Calculations on a N–Zr defect pair ($\mathrm{N_{O}}$–$\mathrm{Zr_{Hf}}$) in monoclinic HfO$_2$ (charge 0, spin 1/2, on the O site with 3 Hf at a mean 2.08 Å, about C1 symmetry, nucleus: O with 1 Zr at 2.04 Å and 2 Hf at 2.05 to 2.15 Å, 2.79 Å from the atom with the most spin) with HSE06 (remark: this charge is never the stable one; the sign means little, as η is near 1) yield a quadrupole coupling eQVzz/h of ¹⁷O of 0.86 MHz and a field-gradient asymmetry η of 0.93.